Calculations on the (100) surface of Mg8In3 (C2/m) (9.6 Å film) with mBEEF yield an electron work function of 3.82 eV.
With r²SCAN+rVV10, we obtain for the (001) facet of Ta-W-Al compound Ta₆W₅Al (Immm) (20.5 Å film) an electron work function of 5.09 eV.
With HSE12s+SOC, we obtain for the (311) facet of Te (Pm3̄m) (10.5 Å film) an electron work function of 4.97 eV. In the lab, Te (P3121) shows a work function of 4.72 eV.
Calculations on the (001) facet of LaBi₂Sb₂ (lanthanum bismuth antimonide) (Cmcm) (9.5 Å film) with r²SCAN yield an electron work function of 3.95 eV.
Calculations on the (101) facet of La-Cu-Ga compound La₂Cu₂Ga (P4/mbm) (5.2 Å film) with N12 yield an electron work function of 2.32 eV.
With vdW-DF-cx, we obtain for the (101̄0) facet of Mg-Ir-Cu-In compound Mg₃Ir₂CuIn₃ (P6̄2m) (6.6 Å film) an electron work function of 3.81 eV.
Calculations on the (100) facet of Mn-Ni compound MnNi₃ (I4/mmm) (8.8 Å film) with HSE (remark: doubtful) yield an electron work function of 4.31 eV.
Calculations on the (101̄0) facet of Rh-Pd-In compound RhPd₂In₆ (P3̄m1) (7.8 Å film) with r²SCAN yield an electron work function of 4.19 eV.
Calculations on the (112̄0) facet of ordered ScTe₀.₅Se₀.₅ (R3̄m) (13.8 Å film) with r²SCAN+D3(BJ) yield an electron work function of 3.20 eV.
Calculations on a slab cut parallel to the (100) plane of MgLa₂P₂ (magnesium lanthanum phosphide) (about 12 Å thick (on the ordered crystal's own axes), with Y for the outermost La) with GGA-PBEsol yield an electron work function of 2.96 eV.
Calculations on the (112̄0) facet of Ni-Cu-Al compound Ni₂CuAl₄ (R3m) (4.1 Å film) with r²SCAN+rVV10 yield an electron work function of 4.40 eV.
Calculations on a neutral antimony vacancy defect (site 5 of 6) in a sheet of Sb₆S₄Se₂Te₃ (30-atom cell) with LDA (remark: doubtful) yield an electron work function of 4.76 eV.